Calculated properties

binary-encounter-Bethe (BEB) theory on G0W0 levels//ωB97X-D3(BJ) predicts that gaseous AlCl(NEtMe) (name: chloro(ethylmethylamido)aluminium) (remark: not checked against measurements) has a total electron impact ionisation cross-section at 70 eV of 18.1 Å², a total electron impact ionisation cross-section at 100 eV of 17.3 Å², a total electron impact ionisation cross-section at 200 eV of 13.3 Å², a total electron impact ionisation cross-section at 500 eV of 7.64 Å² and a total electron impact ionisation cross-section at 1000 eV of 4.59 Å².

LAK on r2SCAN geometries predicts that a Ga atom (bonded to 6 O; 3.77 Å from the defect) at interstitial H (charge +1; as a hydroxyl; nearest metals Ga at 2.5 Å, Ga at 2.6 Å, Ga at 2.6 Å, Ga at 3.1 Å and Ga at 3.2 Å) in amorphous In-Ga-Zn-O (In:Ga:Zn = 1:4:1) (remark: such values missed their lab check; a learned potential made the glass) has a NQCC C_Q for Ga-71 of 21.1 MHz.

DFT (PBEsol) predicts that volume diffusion of antimony in rhodium (remark: the same calculation in r2SCAN missed its lab check) has a vacancy-mediated migration barrier of substitutional Sb on Rh sites, as an Sb–vacancy pair of 2.10 eV.

HSE06 on r2SCAN+rVV10 geometries predicts that As-substituted zinc blende AlN (2.08% of anion sites) (fully relaxed Al48N47As supercell) (remark: not checked against measurements) has a total energy difference with respect to the wurtzite phase of 48.9 meV per formula unit.

PBE0-D3(BJ)//ωB97X-D3(BJ) predicts that the gas-phase protolysis NbH3Cp2 + CH3OH → NbH2(CH3O)Cp2 + H2 (remark: the same calculation in ωB97M-V missed its lab check on activation energies) has an enthalpy barrier at 298 K with respect to the free reactants on the singlet potential energy surface of 147.2 kJ/mol.

DFT (PBEsol) gives K interstitial migration in ZB indium monophosphide (path: the lowest for long-range travel, charge +1) (remark: the same calculation in r2SCAN missed its lab check) a ΔV_m (> 0 if the migration barrier rises under compression) of 6.2 Å³, a dE_m/dε for in-plane biaxial strain, (001) plane (ε > 0 in tension) of -23 meV/%, a lowest (signed) strain coefficient of the migration energy among orientations, under uniaxial tension along [110] of -56 meV/% and a highest change in migration barrier per unit tensile strain over all orientations, uniaxial stress along [110] of 33 meV/%.

r2SCAN + T-matrix and Boltzmann transport predicts that a Ca substitutional (CaC) in diamond (carbon) (neutral, defect concentration 1 × 10²⁰ cm⁻³) (remark: this method missed its lab check; rough, as its electronic state depends on the k-points; sensitive to a small gap between the defect's levels) has a lattice thermal conductivity reduction at 300 K of 79 % and an extra thermal resistivity at T = 300 K of 1.6 m K/kW.

r2SCAN+rVV10 gives the reaction Ge-O + HBr → Ge-Br + H-O of one molecule with one Ge-O bond in GeO2 glass (one scissile bond of 1.74 Å selected for a low-lying transition state, with 4 O around the target Ge and 2 Ge around the leaving O, whose other bond is at 131° to it) (remark: this method missed its lab check on reaction energies; a learned potential made the glass; the attacked bond doesn't fully break) a reaction energy relative to the gas-phase molecule and the pristine glass (negative = exothermic) of -0.39 eV.

r2SCAN+rVV10 gives layered hexagonal Al0.67Sc0.33N (flatness imposed) with an As content of 8.33% on the anion sublattice (zero stress, one Al32Sc16N44As4 special quasirandom structure (SQS)) (remark: the same calculation in HSE06 missed its lab check) a theoretical bandgap energy (counting any defect levels) of 1.26 eV.

r2SCAN on HSE06 geometries predicts that Mg at the Si position adjacent to Al at the Si position (MgSi–AlSi) in beta-trisilicon tetranitride (charge 0, spin 1/2, about C1 symmetry, nucleus: N with 2 Si at 1.63 to 1.66 Å and 1 Mg at 1.92 Å, 3.07 Å from the atom with the most spin) has a quadrupolar coupling constant C_Q for nitrogen-14 of 1.29 MHz and a site spin magnetisation (Voronoi-cell integration) of 0.043 electrons.

rev-vdW-DF2 predicts that the decomposition of chemisorbed or physisorbed CHOH to surface-bound HCO and H on Al/Ru-terminated RuAl(110) (remark: not checked against measurements) has a reaction energy at infinite separation of the adsorbed species of -0.90 eV.

rev-vdW-DF2 predicts that CH3CH2I on Ir(111) in the presence of preadsorbed Cp (1.9 × 10¹⁴ cm⁻²) (periodic surface cell of 1.61 square nanometres) (remark: the layer has a lower arrangement that the search missed) has a Bader charge on the adsorbate (net) of 0.19 e, an adsorbate-induced work function change of -0.31 eV and a highest harmonic wavenumber of the adsorbate of 3031 cm-1.

harmonic transition-state theory on optB88-vdW//rev-vdW-DF2 predicts that the reaction TiCp2* + H* → Ti(Cp)* + CpH* on Si-terminated C49-TiSi2(021) (axes a < c < b) (remark: the same calculation in rev-vdW-DF2 missed its lab check on barriers; the surface itself rearranges; the saddle is only one stage's, and another may be higher; DFT didn't follow the whole path) has a log10 k_fwd (s⁻¹ per site, unit coverages) at 200 °C of 1.6, a log10 k_fwd (s⁻¹ per site, unit coverages) at 300 °C of 3.5 and a log10 k_fwd (s⁻¹ per site, unit coverages) at 400 °C of 4.9.

PBEsol on rescaled r2SCAN geometries gives (100) cleavage through a layer of substitutional Ge on Mo sites in molybdenum (Im-3m, #229) (2.52 Ge atoms/nm² (1 per 4 primitive surface cells), charge-neutral supercell, cleaved between atomic layers 1.58 Å apart) (remark: not checked against measurements; may be of another magnetic state) a relaxed work of separation W_sep (both surfaces combined) of 6.28 J/m^2.

r2SCAN+rVV10 predicts that the band of the C-H stretch of CH bonded to two C and Ru (4 modes per cell) at the reacting site before the step O-Ru(EtCp)* + N2H4 → O-Ru(NHNH2)* + EtCpH (earlier: Ru(EtCp)(dmpd) binds at O-H and loses dmpd as Hdmpd; dmpd = 2,4-dimethylpentadienyl) on α-cristobalite SiO2(101) with 4.9 single silanols per nm² (1.6 nm² cell) (remark: not checked against measurements) has an infrared intensity per cell for polarization perpendicular to the surface of 3.0 km/mol.

rev-vdW-DF2//r2SCAN+rVV10 gives the etch step (*As)2(*AsF)GaF → the surface without it + GaF(g) (GaF leaving; once the site has reacted with 1 F2) on clean GaAs(110) surface (lateral cell size: 1.35 nm²) (remark: not checked against measurements; a spin crossing wasn't calculated; it's only for a move to another site; the saddle may be that of another motion) an overall activation barrier including desorption (largest uphill energy difference from any state to a later one) of 2.12 eV.